Simulation summary

RPBE ΔSCF on r²SCAN+rVV10 geometries predicts that a surface Rh atom (bonded to 9 Rh, and to Ru of the adsorbate; level with the adsorbate-free surface's top heavy atom; one of 3 alike) beside reacted RuCp2 (split into C5H5Ru (on Rh) and C5H5 (on Rh)) on clean (111) surface of rhodium (coverage 1.01 × 10¹⁴ cm⁻²) (remark: its lab check passed, but had no case like this; other products may be lower) has a BE(Rh 3d5/2) relative to the Fermi edge with single-line experimental calibration of 307.04 eV and a Rh 3d5/2 BE shift from the substrate signal of -0.18 eV.